Q: What does DFT (LDA) give for the point defect Ga<sub>Al</sub> (site 2 of 2) in AlIn<sub>2</sub>N<sub>3</sub> (space group P3m1) (sublattice concentration 1/6)?
A: The calculated largest energy gap near the Fermi level is 0.326 eV and the calculated HOMO-LUMO energy gap ΔE<sub>HL</sub> is 0.326 eV.